Simulation summary

DFT (r2SCAN) gives fcc Ir Σ7 (321)[1̄11] symmetrical tilt boundary containing Zn (one segregated atom for every 0.83 nm² of boundary) (remark: this method missed its lab check) a segregation energy from a substitutional site in bulk Ir (negative if bound) (most stable site) of -0.14 eV.